We ran r²SCAN on Al3Ag(010) surface (No. 13) (11.5 Å film) and found that its E_surf is 0.88 J m-2.
We ran PBEsol on NbZrC2(11-20) surface (No. 166) (9.6 Å film) and found that its E_surf is 3.44 J m-2.
When fcc Co(111) surface (16.0 Å film) is calculated with revPBE (remark: doubtful: it includes the strain energy of another functional's geometry), the E_surf is 2.23 J m-2. As measured, Co (Fm-3m) has a mean surface energy of 1.95 J/m² (solid-vapour, near melting point).
We ran BLYP on the (001) surface of rock-salt TiN (Fm-3m) (8.4 Å film) (remark: doubtful: it includes the strain energy of another functional's geometry) and found that its E_surf is 0.87 J m-2.